First-principles data

- diamond (carbon), S-vacancy complex, charge -1, spin 1/2, about D3d symmetry, nucleus: C with 4 C at 1.52 to 1.55 Å, 2.67 Å from the atom with the most spin, mean of 12 alike: HSE06 hybrid DFT isotropic ¹³C hyperfine coupling a -4.20 MHz, axial ¹³C hyperfine coupling b (A∥ = a + 2b) 0.34 MHz, net spin on the atom (in its Voronoi cell) -0.001 electrons, net s spin on the atom (in its PAW sphere) -0.001 electrons, net p spin on the atom (in its PAW sphere) -0.002 electrons
- 3C-silicon carbide, Pt-on-Si substitution, 3C polytype, charge 0, spin 1, about Cs symmetry, nucleus: C with 3 Si at 1.84 to 1.88 Å and 1 Pt at 2.04 Å, 2.04 Å from the atom with the most spin, mean of 2 alike: PBEsol on HSE06 geometries (remark: the ground state is unsure) isotropic ¹³C hyperfine coupling a 3.68 MHz, axial ¹³C hyperfine coupling b (A∥ = a + 2b) 6.12 MHz, net spin on the atom (in its Voronoi cell) 0.162 electrons